hydroxylated (-111) facet of m-HfO2 bearing 2.3 terminal and 2.3 bridging OH groups plus 2.3 adsorbed H2O per nm², Si atom (in Cl3Si; bonded to 3 Cl, and to 2 O of the surface) of reacted SiCl4 (split into Cl3Si (on Hf and O) and Cl (with no bond to the surface)), areal coverage of 0.76 per square nanometer by r²SCAN on r²SCAN+rVV10 geometries (remark: other products may be lower) → ground-state Bader charge of Si 3.00 e, Bader charge of Si with the core hole (hole charge included) 2.58 e, ΔN_Bader of the adsorbate (core-hole state minus ground state, overestimates charge transfer) 0.47
hafnon (hafnium silicate), O vacancy adjacent to Hf-site Ti, charge 0, atom: Si with 3 O at 1.65 to 1.68 Å, 1.4 Å from the defect by r2SCAN (remark: the vacancy's electrons may be shared out unevenly) → ground-state Bader charge of Si 2.03 e, shift in the QTAIM atomic charge of Si from its value in the defect-free crystal -1.16 e